First-principles data

tetragonal MgIn2SnN4 in No. 121
functional: r2SCAN
calculated band gap: 0.67 eV

tetragonal ZnIn2SnP4 (213) surface in No. 82
functional: r2SCAN
E_surf: 0.89 J/m^2